DFT results

We ran HSE06-D3(BJ)//r2SCAN+rVV10 on the reaction O-H* + Ru(dmpd)2 → O-Ru(dmpd)* + Hdmpd (Ru(dmpd)2 = bis(2,4-dimethylpentadienyl)ruthenium) on Cu2O(100) with 5.6 bridging OH per nm² (a model of copper's native oxide) (1.43 nm² cell) (remark: r2SCAN+rVV10 missed its lab check on barriers; the saddle may be that of another motion) and found that its activation energy from the adsorbed state is 1.27 eV and its apparent barrier (transition state vs. separated reactants) is 0.15 eV. We ran r2SCAN+rVV10 on the reaction Cl* + aniline → NHPh* + HCl on β-Si3N4(0001) with Cl and NH coverages of 6.0 and 6.0 nm⁻² (1.50 nm² periodic slab model) (remark: this method missed its lab check on barriers) and found that its activation energy from the adsorbed state is 1.76 eV and its apparent barrier (transition state vs. separated reactants) is 1.34 eV. When the reaction SiH3(NSi2H6) → SiH3* + NSi2H6* (opening one of the surface's Si-Si bonds) on Si(100)-(2×1), with one H on each dimer atom (1.18 nm² cell) is calculated with optB88-vdW//r2SCAN+rVV10 (remark: r2SCAN+rVV10 missed its lab check on barriers), the activation energy from the adsorbed state is 1.85 eV and the apparent barrier (transition state vs. separated reactants) is 1.27 eV. When the reaction Si-H* + HfCl4 → Si-Cl* + HfHCl3 on Si0.5Ge0.5(100)-(2×1), with one H on each dimer atom (1.22 nm² cell) is calculated with r2SCAN+rVV10 (remark: this method missed its lab check on barriers; one random arrangement of the alloy), the activation energy from the adsorbed state is 1.16 eV and the apparent barrier (transition state vs. separated reactants) is 0.65 eV. When the reaction Si(nPr)(OMe)3 → C6H15O3Si* + H* (by C-H scission; Si(nPr)(OMe)3 = trimethoxy(propyl)silane) on Pt (111), bare (1.07 nm² periodic slab model) is calculated with RPBE//r2SCAN+rVV10 (remark: r2SCAN+rVV10 missed its lab check on barriers; its electronic state is in doubt), the activation energy from the adsorbed state is 1.05 eV and the apparent barrier (transition state vs. separated reactants) is 1.94 eV. We ran HSE06-D3(BJ)//r2SCAN+rVV10 on the reaction O-H* + Ti(OiPr)4 → O-Ti(OiPr)3* + iPrOH (first ligand exchange) on Ge(100)-(2×1) with one OH and one H per dimer, all OH on the same side of the dimer row (1.28 nm² simulation cell) (remark: r2SCAN+rVV10 missed its lab check on barriers; crowded by its periodic images) and found that its activation barrier relative to the adsorbed state is 0.36 eV, its apparent activation energy (TS relative to the separated reactants) is -1.00 eV and its backward barrier from the adsorbed products is 0.40 eV. When the reaction TiCl4 → TiCl3* + Cl* (dissociative adsorption) on bare Ru(0001) facet (1.01 nm² simulation cell) is calculated with rev-vdW-DF2//r2SCAN+rVV10 (remark: r2SCAN+rVV10 missed its lab check on barriers; a higher saddle may lie on the way; other bonds change too; the saddle covers only a later part of the step), the activation barrier relative to the adsorbed state is 0.18 eV, the apparent activation energy (TS relative to the separated reactants) is -2.78 eV and the reverse activation energy is 0.15 eV. When the reaction O-H* + O-HfBr3* → (O)2HfBr2* + HBr (later ligand exchange; following O-H* + HfBr4 → O-HfBr3* + HBr; the grafted Hf is bonded to one O and one OH of the surface) on amorphous SiO2 with 4.1 OH per nm² (1.45 nm² cell) is calculated with r2SCAN+rVV10 (remark: this method missed its lab check on barriers; one patch of a glass that a learned potential made), the Ea is 0.67 eV, the backward barrier from the adsorbed products is 0.21 eV and the Ea,overall incl. desorption (largest energy increase from any state to a later one) is 0.90 eV.